[harmonic transition-state theory on r2SCAN+rVV10//rev-vdW-DF2] the reaction CH2C(O)CHCC* → CHC(O)CHCC* + H* on Rh(100) (remark: the same calculation in rev-vdW-DF2 missed its lab check on barriers): log10(kf/s⁻¹) at 200 °C = 4.3, log10(kf/s⁻¹) at 300 °C = 6.0, log10(kf/s⁻¹) at 400 °C = 7.1, base-10 logarithm of the per-site reverse rate constant in s⁻¹ at 300 °C and unit coverages = 7.7
[harmonic transition-state theory on rev-vdW-DF2] CF3CHO* → CF3CO* + H* on Ir(111) precovered with 3.9 N/nm², supercell area of 1.03 nm² (remark: this method missed its lab check on clean surfaces' barriers): log10(kf/s⁻¹) at 200 °C = 12.1, log10(kf/s⁻¹) at 300 °C = 12.2, log10(kf/s⁻¹) at 400 °C = 12.2, base-10 logarithm of the per-site reverse rate constant in s⁻¹ at 300 °C and unit coverages = 6.9
[harmonic transition-state theory on RPBE//rev-vdW-DF2] the reaction CH3CH2OH* → CH3CH2O* + H* on Ru(0001) precovered with 2.5 acac per nm², 1.59 nm² cell, acac: acetylacetonate (remark: the barrier may be too high, as the path starts above the reactants' lowest state; the reactant is unbound in this method, so this means little): log10(kf/s⁻¹) at 200 °C = 8.5, log10(kf/s⁻¹) at 300 °C = 9.4, log10(kf/s⁻¹) at 400 °C = 10.0
[harmonic transition-state theory on RPBE//rev-vdW-DF2] decomposition of adsorbed Al(N(CH3)2)2(Me-amd) to adsorbed Al(N(CH3)2)(Me-amd) and N(CH3)2 on the (110) surface of RuAl terminated by aluminum and ruthenium, Me-amd: N,N'-dimethylacetamidinate (remark: the reactant is unbound in this method, so this means little): log10(kf/s⁻¹) at 200 °C = 7.2, log10(kf/s⁻¹) at 300 °C = 8.1, log10(kf/s⁻¹) at 400 °C = 8.8
[harmonic transition-state theory on RPBE//rev-vdW-DF2] oxygen-assisted abstraction (CH3)3CNH2* + O* → CH3C(CH2)(CH3)NH2* + OH* on Mo(110) precovered with 10.7 O per nm², supercell area of 1.12 nm² (remark: the layer has a lower arrangement that the search missed; the layer rearranges into a higher form than its reference, and a lower one may exist; may be too fast, as any rise to the separated fragments isn't counted): log10 k_fwd (s⁻¹ per site, unit coverages) at 200 °C = -6.0, log10 k_fwd (s⁻¹ per site, unit coverages) at 300 °C = -2.8, log10 k_fwd (s⁻¹ per site, unit coverages) at 400 °C = -0.6
[harmonic transition-state theory on rev-vdW-DF2] reaction Al(N(CH3)2)2(dmap)* → Al(N(CH3)2)(dmap)* + N(CH3)2* on Al-terminated NiAl(100), dmap: 1-dimethylamino-2-propoxide (remark: this method missed its lab check on barriers): log10(kf/s⁻¹) at 200 °C = 5.9, log10(kf/s⁻¹) at 300 °C = 7.0, log10(kf/s⁻¹) at 400 °C = 7.8, base-10 logarithm of the per-site reverse rate constant in s⁻¹ at 300 °C and unit coverages = 3.1, log10 of the reactive sticking coefficient at 300 °C = 0.0
[harmonic transition-state theory on optB88-vdW//rev-vdW-DF2] reaction Ni(EtCp)2* → Ni(cyclo[C(CHCH3)CHCHCHCH])(EtCp)* + H* on Ni/Si-terminated NiSi(111) precovered with 2.6 N(CH3)2 per nm², supercell area of 1.54 nm² (remark: the same calculation in rev-vdW-DF2 missed its lab check on clean surfaces' barriers; may be too fast, as any rise to the separated fragments isn't counted): log10(kf/s⁻¹) at 200 °C = 3.3, log10(kf/s⁻¹) at 300 °C = 5.1, log10(kf/s⁻¹) at 400 °C = 6.4